Computed values

Calculations on the aqueous cleavage of the Ga-O bond of Ga(OH)2(H2O)-OIn(OH)2(H2O) (a cluster model of an oxide of In, Ga, Zn or Sn, such as IGZO or ITO) by F⁻ (3 additional explicit water molecules, 1 M etchant, pathway in which the metal first binds the incoming group) with ωB97M-V/SMD//B3LYP-D4 (remark: this method missed its lab check; the metal has fewer neighbors than in many solids, so may react far more easily than its film; the metal may hold too few waters; ωB97M-V's barriers on metals are below measured ones; forms with a further bridge, which can be much lower, were left out) yield a ΔG‡(25 °C, largest rise from reactants or any earlier minimum) of 26.0 kJ mol⁻¹ and a log10 k (Eyring, per bond, k in s⁻¹, 25 °C, 1 M etchant) of 8.2. With LC-ωPBE-D3(BJ)/SMD//B3LYP-D4, we obtain for water-induced In–N bond scission in aqueous InCl2(H2O)-NH2 (a molecular model of InN) (hydrolytic cleavage in neat water with 3 additional explicit waters) (remark: this method missed its lab check; the metal has fewer neighbors than in many solids, so may react far more easily than its film; the metal may hold too few waters; ωB97M-V's barriers on metals are below measured ones) a ΔG‡(25 °C, largest rise from reactants or any earlier minimum) of 55.7 kJ mol⁻¹ and a log10 of the per-bond transition state theory rate in s⁻¹ at 25 °C in pure H2O of 3.0. With ωB97M-V/SMD//B3LYP-D4, we obtain for the rupture of the Si–N linkage of Si(NH2)2F–NHSiH3 (a molecular model of silicon nitride) on reaction with the F⁻ ion in water (second alternative to the lowest reaction path found, via an associative mechanism, 4 extra explicit waters, c(etchant) = 1 mol/L) (remark: this method missed its lab check; ωB97M-V's Si-N barriers are far below those from measured etch rates) a ΔG‡(25 °C, largest rise from reactants or any earlier minimum) of 81.3 kJ mol⁻¹. With LC-ωPBE-D3(BJ)/SMD//B3LYP-D4, we obtain for the aqueous cleavage of the Al-N bond of [Al(OH)3-NH2]⁻ (a cluster model of AlN in an alkali) by H2O2 (keeping its O-O bond) (3 further explicit waters, etchant at 1 mol/L, a path on which the metal first binds the new group) (remark: this method missed its lab check; the metal has fewer neighbors than in many solids, so may react far more easily than its film; the metal may hold too few waters; ωB97M-V's barriers on metals are below measured ones) a ΔG‡(25 °C, largest rise from reactants or any earlier minimum) of 42.8 kJ mol⁻¹ and a log10 k (Eyring, per bond, k in s⁻¹, 25 °C, 1 M etchant) of 5.3. With r²SCAN-D4/SMD//B3LYP-D4, we obtain for OH⁻-mediated Al–O bond scission in the Al2O3 model cluster AlF2(H2O)-OAl(OH)2(H2O) in water (1 M etchant, +3 explicit H2O, hydrolytic cleavage) (remark: this method missed its lab check; the metal has fewer neighbors than in many solids, so may react far more easily than its film; the metal may hold too few waters; ωB97M-V's barriers on metals are below measured ones; forms with a further bridge, which can be much lower, were left out) a ΔG‡(25 °C, largest rise from reactants or any earlier minimum) of 20.3 kJ mol⁻¹ and a log10 k (Eyring, per bond, k in s⁻¹, 25 °C, 1 M etchant) of 9.2. With ωB97M-V/C-PCM//B3LYP-D4, we obtain for the Ge-O hydrolysis step in acidic wet etching of GeO2 (modeled by the GeCl(OH)2-OGeH3 cluster) with aqueous H3O⁺ (extra explicit waters: 3, etchant: 1 M, mechanism: associative, path: alternative to the lowest found) (remark: this method missed its lab check) a ΔG‡(25 °C, largest rise from reactants or any earlier minimum) of 62.7 kJ mol⁻¹. Calculations on the Si-O hydrolysis step in acidic wet etching of SiO2 (modeled by the Si(OSiH3)2Cl-OSiH3 cluster) with aqueous H3O⁺ (3 additional explicit H₂O, etchant at 1 mol L⁻¹, associative reaction path) with ωB97M-V/SMD//B3LYP-D4 (remark: this method missed its lab check; a lower path may exist; probably too high, as the hydronium must stay beside the bond) yield a ΔG‡(25 °C, largest rise from reactants or any earlier minimum) of 115.9 kJ mol⁻¹, a log10 k (Eyring, per bond, k in s⁻¹, 25 °C, 1 M etchant) of -7.5 and a log k2 (Eyring, per bond, k2 in M⁻¹ s⁻¹, 25 °C, infinite dilution) of -7.5. Calculations on H2F3⁻-mediated Ge–Si bond scission in the SiGe model cluster GeH2(SiH3)-SiH3 in water (3 additional explicit water molecules, 1 M etchant, direct pathway without adduct formation) with r²SCAN-D4/SMD//B3LYP-D4 (remark: this method missed its lab check; ωB97M-V's barriers for Ge and SiGe are far above those from measured etch rates) yield a ΔG‡(25 °C, largest rise from reactants or any earlier minimum) of 160.7 kJ mol⁻¹ and a log10 k (Eyring, per bond, k in s⁻¹, 25 °C, 1 M etchant) of -15.4. With PBE0-D3(BJ)/SMD//B3LYP-D4, we obtain for the cleavage of the Al–O bond by aqueous F⁻ in the Al(OH)F(H2O)-OAl(OH)2(H2O) cluster model of Al2O3 (3 additional explicit water molecules, 1 M etchant, pathway in which the metal first binds the incoming group) (remark: this method missed its lab check; the metal has fewer neighbors than in many solids, so may react far more easily than its film; the metal may hold too few waters; ωB97M-V's barriers on metals are below measured ones; forms with a further bridge, which can be much lower, were left out) a ΔG‡(25 °C, largest rise from reactants or any earlier minimum) of 28.2 kJ mol⁻¹ and a log10 k (Eyring, per bond, k in s⁻¹, 25 °C, 1 M etchant) of 7.9. With PBE0-D3(BJ)/SMD//B3LYP-D4, we obtain for the aqueous-phase attack of the OH⁻ ion that cleaves the Si–N bond of SiF3-NHSiH3 (a cluster representing silicon nitride) (extra explicit waters: 3, etchant: 1 M, mechanism: associative, path: alternative to the lowest found) (remark: this method missed its lab check; ωB97M-V's Si-N barriers are far below those from measured etch rates) a ΔG‡(25 °C, largest rise from reactants or any earlier minimum) of 56.5 kJ mol⁻¹. With r²SCAN-D4/SMD//B3LYP-D4, we obtain for aqueous-phase Si–Br scission of SiH3-Br by the HF2⁻ ion (3 additional explicit H₂O, etchant at 1 mol L⁻¹, associative reaction path) (remark: this method missed its lab check; rough, as its top isn't a saddle) a ΔG‡(25 °C, largest rise from reactants or any earlier minimum) of 27.7 kJ mol⁻¹ and a log10 k (Eyring, per bond, k in s⁻¹, 25 °C, 1 M etchant) of 7.9. With r²SCAN-D4/SMD//B3LYP-D4, we obtain for the Si(NHSiH3)(NH2)2-NH2 + H2O reaction in aqueous solution (Si–N cleavage, silicon nitride cluster model) (associative reaction in pure water with 3 more waters included explicitly, alternative to the lowest route found) (remark: this method missed its lab check; ωB97M-V's Si-N barriers are far below those from measured etch rates) a ΔG‡(25 °C, largest rise from reactants or any earlier minimum) of 65.9 kJ mol⁻¹. With r²SCAN-D4/SMD//B3LYP-D4, we obtain for neutral hydrolysis of the Si–C bond of the SiC or SiCO model cluster Si(OH)F2-CH2SiH3 in water (microsolvated by 3 additional waters, in pure water, associative channel) (remark: this method missed its lab check) a ΔG‡(25 °C, largest rise from reactants or any earlier minimum) of 143.6 kJ mol⁻¹ and a log10 of the per-bond transition state theory rate in s⁻¹ at 25 °C in pure H2O of -12.4. With ωB97M-V/SMD//B3LYP-D4, we obtain for HF2⁻-mediated cleavage of the Si-O bond of Si(OH)2F-OH in water (3 additional explicit H₂O, etchant at 1 mol L⁻¹, associative reaction path) (remark: this method missed its lab check) a ΔG‡(25 °C, largest rise from reactants or any earlier minimum) of 29.3 kJ mol⁻¹, a log10 k (Eyring, per bond, k in s⁻¹, 25 °C, 1 M etchant) of 7.7 and a log k2 (Eyring, per bond, k2 in M⁻¹ s⁻¹, 25 °C, infinite dilution) of 7.7. With r²SCAN-D4/SMD//B3LYP-D4, we obtain for the aqueous cleavage of the Si-Br bond of Si(SiH3)3-Br (a cluster model of silicon after a halogen's etch) by HO2⁻ (keeping its O-O bond) (3 further explicit waters, etchant at 1 mol/L, an alternative to the lowest path found, associative path) (remark: this method missed its lab check; rough, as a constrained structure stands in for a saddle) a ΔG‡(25 °C, largest rise from reactants or any earlier minimum) of 32.9 kJ mol⁻¹. With DLPNO-CCSD(T)/CBS//B3LYP-D4 plus ωB97M-V/SMD solvation, we obtain for the aqueous cleavage of the B-O bond of B(OH)F-OSi(OH)3 (a cluster model of borosilicate glass) by HF (3 further explicit waters, etchant at 1 mol/L, associative path) (remark: this method missed its lab check) a Gibbs free energy barrier at 25 °C (largest rise from the reactants or any preceding minimum, including off-path minima) of 45.8 kJ mol⁻¹ and a log10 k (Eyring, per bond, k in s⁻¹, 25 °C, 1 M etchant) of 4.8.